DD-RSH-CAM predicts that Mo(i) in zinc-blende AlAs (remark: a lower state may be missing; less sure for a partly filled d or f shell; this method missed its lab check) has an E(2+/+) - E_VBM of 0.56 eV, an E_CBM - E(2+/+) of 1.67 eV, an E(+/0) - E_VBM of 1.13 eV and a donor ionization energy (+/0) of 1.10 eV.

transition-state theory with Eckart tunneling on r2SCAN-D4//ωB97X-D3(BJ) gives the gas-phase ligand-exchange reaction MoF6 + AlH3 → MoHF5 + AlH2F (remark: not checked against measurements; overstated, as the saddle lies below the reactants) a log₁₀[k∞(100 °C)/(cm³ molec⁻¹ s⁻¹)] of -11.0, a log₁₀[k∞(200 °C)/(cm³ molec⁻¹ s⁻¹)] of -11.3, a log₁₀[k∞(300 °C)/(cm³ molec⁻¹ s⁻¹)] of -11.4 and a log₁₀[k∞(400 °C)/(cm³ molec⁻¹ s⁻¹)] of -11.5.

HSE predicts that Sr on Hf's site in monoclinic HfO2 (P21/c) (remark: a charge may not be stable; the host's gap may be too narrow) has an E(0/2-) - E_VBM of 1.23 eV and an E_CBM - E(0/2-) of 4.46 eV.

PBE0-D3(BJ)//ωB97X-D3(BJ) predicts that the gas-phase dissociative electron attachment e⁻ + InMe2(SMe) → InMe2⁻ + SMe (remark: not checked against measurements) has an Eth (thermochemical, 0 K) of 1.90 eV.

optB88-vdW on rev-vdW-DF2 geometries gives an ordered monolayer of the carboxylic acid C11H5F17O2 (R-COOH → RCOO* + ½ H2, R = 1H,1H,2H,2H-perfluorodecyl) on bare Cu(111) (3.64 molecules per nm², 2 per cell) (remark: not checked against measurements) an average reaction energy per adsorbate (uncoated surface and gas as reference, negative = favourable) of -1.84 eV.

HSE06 on r2SCAN geometries gives an O atom (bonded to 4 Zn; 3.03 Å from the defect) at an O vacancy holding two H (charge +2; as one H on metal and a hydroxyl; the missing O was bonded to 1 Ga and 3 Zn; nearest metals Ga at 1.7 Å, Zn at 2.0 Å, Zn at 2.1 Å, Zn at 2.4 Å and Ga at 3.3 Å) in amorphous In-Ga-Zn oxide (In:Ga:Zn = 1:3:6) (remark: such values missed their lab check; a learned potential made the glass; includes a lasting rearrangement of the glass) a ¹⁷O quadrupole coupling constant (C_Q) of -3.01 MHz.

r2SCAN+rVV10 predicts that the reaction N-H* + HfCp(NMe2)3 → N-Hf(NMe2)3* + CpH (first ligand exchange) on β-Si3N4(0001) with 6.0 NH2 and 6.0 NH per nm² (1.50 nm² cell) (remark: not checked against measurements) has an energy of adsorption before reaction, with negative values for bound states of -0.80 eV, an E(separated products) − E(separated reactants) of 0.42 eV, a reaction energy at the most stable site found, from separated reactants to separated products of 0.24 eV, a reaction energy ΔE, separated reactants → adsorbed products (before desorption) of 0.01 eV and a ΔE_des of the gaseous product of 0.41 eV.

binary-encounter-Bethe (BEB) theory on Hartree-Fock orbitals with an ωB97M-V threshold gives gaseous TaMe3 (name: trimethyltantalum) (remark: not checked against measurements; Hartree-Fock's electronic state may differ from DFT's; a ground state's spin is unsure; spin-contaminated) a rate coefficient for ionization by electron impact (Maxwell–Boltzmann distribution, k_BT_e = 2 eV) of 1.6e-15 m³/s, a rate coefficient for ionization by electron impact (Maxwell–Boltzmann distribution, k_BT_e = 3 eV) of 7.3e-15 m³/s, a rate coefficient for ionization by electron impact (Maxwell–Boltzmann distribution, k_BT_e = 5 eV) of 3.2e-14 m³/s and a rate coefficient for ionization by electron impact (Maxwell–Boltzmann distribution, k_BT_e = 10 eV) of 1.3e-13 m³/s.

r2SCAN ΔSCF on r2SCAN+rVV10 geometries gives an S atom (in F2S, which has no bond to the surface; bonded to 2 F) of reacted SF6 (split into F2S (with no bond to the surface) and 4 × F (on Ti)) on pristine TiN (100) facet (areal coverage of 0.86 per square nanometer) (remark: not checked against measurements; other products may be lower; a charge-transfer final state, so the main line may lie higher) a S 2p3/2 BE shift from S with 6 bonded F neighbors in SF6 vapor (WF of the adsorbate-free surface added) of -12.56 eV and a core-hole screening part of ΔEB(S 2p3/2) relative to S coordinated by 6 F in SF6(g), with the adsorbate-free work function Φ added of -2.72 eV.

binary-encounter-Bethe (BEB) theory on Hartree-Fock orbitals with an ωB97M-V threshold gives gaseous C2F3 (name: trifluorovinyl radical) (remark: not checked against measurements) a total electron ionization cross section at 12 eV of 0.0757 Å², a total electron ionization cross section at 15 eV of 0.325 Å², a total electron ionization cross section at 20 eV of 0.801 Å², a total electron ionization cross section at 30 eV of 2.39 Å², a total electron ionization cross section at 50 eV of 4.41 Å² and a total electron ionization cross section at 70 eV of 5.30 Å².

vdW-DF2 predicts that acetylacetone (enol) adsorbed on bare cubic TaN(100), distorted (coverage 0.65 per nm², intact) (remark: the same calculation in r2SCAN+rVV10 missed its lab check; the thin slab distorts; the surface is metastable, as it has a lower form; at best metastable, as a reacted form is lower in r2SCAN+rVV10) has an adsorption energy (negative if bound) of -2.53 eV.

B2GP-PLYP-D3(BJ)//ωB97X-D3(BJ) predicts that the gas-phase dissociative ionization e⁻ + Si(OH)(OEt) → Si(OH)⁺ + OEt + 2 e⁻ (remark: not checked against measurements; a structure keeps a stray imaginary mode) has an Eth (thermochemical, 0 K) of 11.39 eV.

r²SCAN predicts that a self-supporting film (orientation (111), thickness 0.71 nm) of Au (#225) (3 monolayers, 300 K, transport along [10-1]) (remark: not checked against measurements) has a Sharvin conductance per unit width with EF shifted by -0.2 eV of 8.20 G₀/nm, a Sharvin conductance per unit width with EF shifted by -0.1 eV of 8.72 G₀/nm, a Sharvin conductance per unit width with EF shifted by +0.1 eV of 9.04 G₀/nm and a Sharvin conductance per unit width with EF shifted by +0.2 eV of 8.96 G₀/nm.

B2GP-PLYP-D3(BJ)//ωB97X-D3(BJ) gives dissociative electron ionisation of an isolated SnCl(NH2)3 molecule giving neutral Sn(NH2)3, Cl⁺ and 2 outgoing electrons (remark: not checked against measurements) an Eth (thermochemical, 0 K) of 16.76 eV.

PBE0-D3(BJ)//ωB97X-D3(BJ) predicts that SiH2Cl2 + CH3OH → SiHCl2OCH3 + H2 (gas-phase protonolysis) (remark: the same calculation in ωB97M-V missed its lab check on activation energies) has a singlet TS enthalpy relative to isolated reactants (T = 298 K) of 101.0 kJ mol⁻¹.

r²SCAN predicts that an In atom (with a share of the trapped electrons; neighbours O at 2.10, 2.24, 2.32, 2.39 and 2.43 Å; nearest metal In at 2.83 Å; 2.41 Å from the defect) at interstitial H (charge -1; as a hydroxyl; nearest metals Ga at 2.3 Å, In at 2.4 Å, In at 2.6 Å, Zn at 2.7 Å and In at 2.9 Å) in a-InGaZnO (In:Ga:Zn = 2:1:2) (remark: a learned potential made the glass; metals trap two of the electrons, and in HSE06 such forms are almost never as stable as charge +1) has a defect-induced increase in the s-electron population of the atom's sphere of 0.10.

scalar-relativistic r2SCAN gives a single gas-phase pair of neutral Ar and Sr atoms (minimum-energy electronic state among those found) a highest occupied molecular orbital (HOMO) energy at r = 3.25 Å of -3.34 eV, a highest occupied molecular orbital (HOMO) energy at r = 3.5 Å of -3.40 eV, a highest occupied molecular orbital (HOMO) energy at r = 3.75 Å of -3.45 eV and a highest occupied molecular orbital (HOMO) energy at r = 4 Å of -3.49 eV.

GGA-PBEsol gives the band of the Hf-O stretch of OH bonded to Hf (the 3rd highest in wavenumber of 3 such; 2 modes per cell) at the reacting site before the step Hf-O-H* + HfCl4 → Hf-O-HfCl3* + HCl (earlier: HfCl4 binds at O-H and loses Cl as HCl, then H2O replaces the grafted group's Cl with OH, releasing HCl (three times)) on α-cristobalite SiO2(101) with 4.9 single silanols per nm² (1.6 nm² cell) (remark: not checked against measurements) an IR intensity per cell with the field normal to the surface of 2.3 km/mol.

r2SCAN on r2SCAN+rVV10 geometries gives a free-standing (101) film of 6 cation layers cut from tetragonal (P42/nmc) HfO2 (indexed on a 3.6 × 3.6 × 5.2 Å cell, bare, doped with 1 Si for Hf per 45 Å² cell, dopants in the outermost cation layer) (remark: not checked against measurements; the doped film is only metastable) a Si solution energy E_sol (α-cristobalite as source, monoclinic HfO2 as by-product) of 0.666 eV per Si and a change in vacuum-level discontinuity on dopant incorporation (surface near the dopants minus remote surface) of 0.14 eV.

HSE06 on r2SCAN geometries predicts that an O atom (bonded to 2 In and 1 Ga; 3.50 Å from the defect) at an O vacancy (charge 0; the missing O was bonded to 1 In and 2 Ga; nearest metals Ga at 1.6 Å, In at 2.2 Å, Ga at 3.1 Å, Ga at 3.7 Å and In at 3.8 Å) in amorphous In-Ga-O with In:Ga = 1:1 (remark: such values missed their lab check; a learned potential made the glass) has a ¹⁷O quadrupole coupling constant (C_Q) of 5.54 MHz.

r²SCAN gives an In atom (bonded to 5 O; 3.41 Å from the defect) at an O vacancy (charge 0; the missing O was bonded to 1 Ga and 3 Zn; nearest metals Zn at 1.7 Å, Zn at 1.8 Å, Ga at 1.8 Å, Zn at 2.6 Å and In at 3.4 Å) in amorphous InGaZnO4 (a-InGaZnO4) (remark: such values missed their lab check, which had only other elements; a learned potential made the glass) a ¹¹⁵In NMR quadrupolar coupling parameter C_Q of -104 MHz and an EFG asymmetry parameter η of 0.82.

rev-vdW-DF2 predicts that the CH2CH + O → C2H2 + OH reaction with all species adsorbed on Pt(111) has a C-H bond length in the transition state (breaking bond) of 1.34 Å, a forming H-O bond distance at the TS of 1.30 Å, a modulus of the imaginary harmonic frequency of the transition structure on a rigid slab of 1426 cm^-1, a Bader charge on the adsorbate in the transition state (net) of -0.59 e and a ΔE_ZPE‡ for the forward reaction of -0.16 eV.

rev-vdW-DF2 predicts that BO adsorbed on Al/Rh-terminated RhAl(110) has a d_min(B–Rh), adsorbate B to surface Rh of 2.04 Å and an adsorbate B–O bond length of 1.24 Å.

HSE06 on r2SCAN geometries (VASP) gives interstitial Li at the (111) extrinsic stacking fault in Ge (#227) (charge state +1, relative to its most stable bulk site) (remark: not checked against measurements) a site energy ΔE for 4-fold Ge coordination, 0.4 Å from the central plane of the planar defect of -0.038 eV and a site energy ΔE for 6-fold Ge coordination, 3.3 Å from the central plane of the planar defect of -0.084 eV.